Crystal, Space group, Case, Functional, Remark, Result
IrPt, "I41/amd, #141", -, HSE06, -, formation energy 0.07 eV per atom
Sc6WO12, "R-3, #148", at 4.5 gigapascals, AK13, doubtful, average electron effective mass 5.85 m_e
Sn3PtS7Te, "R3m, #160", -, SCAN, doubtful: it includes the strain energy of another functional's geometry, formation energy -0.40 eV per atom
Ru2NiCuAl2, "P4mm, #99", [100] axis strained uniaxially by +0.5%, PBEsol, -, average DOS within approximately ±0.4 eV of the Fermi level 0.853 states/eV per atom; ΔE vs. the undeformed cell 0.134 meV/atom; uniaxial stress σ (positive in tension) 0.688 GPa